compound; functional; total density of states (TDOS) at EF [states/eV per atom]
hexagonal tungsten carbide; revPBE; 0.140